Simulation summary

According to PBEsol, MgCd3Zn2S6 (space group P3m1, #156) (-3% equibiaxial strain in (11-20), other strain components zero) has a harmonic mean of the directional hole effective masses of 0.513 m0 and an average of the two in-plane principal stresses (tension taken as positive) of -4.997 GPa.
At the r2SCAN+D3(BJ) level, TiN2O6F2 (space group P-3m1, #164) (remark: doubtful) shows a harmonic mean of the directional hole effective masses of 2.137 m0.
At the PBEsol level, Cu2ZnPbS2Se2 (space group P1, #1) shows a D(E) averaged from about 0.2 eV below to about 0.2 eV above EF of 0.296 states/eV per atom.
At the HSE06 level, NiAg (space group Pmma) (spins alternating (100) planes) shows a magnetization M of 0.00 Bohr magnetons per atom.
According to PET-MAD-S 1.6 (machine-learned potential), BaCu2InSe3S (space group Cm, #8) (-1.5% uniaxial strain parallel to [010]) has an atomic volume of 24.6 Å3/atom.
According to r²SCAN, LuAu3As2 (space group C2/m, #12) (remark: doubtful: it relaxed to a cell whose proportions differ from the given one's by over 8%) has an atomic volume of 21.6 Å3/atom.
According to HSE06, SrRuAl2 (space group Cmcm, #63) (in the unit cell of SrNiAl2) has a D(E) averaged from about 0.2 eV below to about 0.2 eV above EF of 0.546 states/eV per atom.
At the r2SCAN+SOC level, Ta2W2Ru (space group I4/mmm) shows a D(E) averaged from about 0.2 eV below to about 0.2 eV above EF of 0.671 states/eV per atom.
At the MS-B86bl level, C7H6N2S8 (space group C2, #5) (remark: doubtful: a missing or small moment may come from starting with too little spin, or none) shows a calculated electronic band gap of 0.00 eV.
At the r²SCAN level, Sc3BN4 (space group Imm2, #44) shows an electron effective mass m* of 0.44 m0.
According to rVV10, C16H4Br4N4 (space group P-1) has a Hill shear modulus of 7.31 GPa, a polycrystalline Young's modulus (Hill) of 19.34 GPa and a VRH Poisson's ratio of 0.323.
At the PBEsol level, ordered CeCoSn0.5Ge0.5H (space group P4mm, #99) shows a D(E) averaged from about 0.2 eV below to about 0.2 eV above EF of 1.884 states/eV per atom.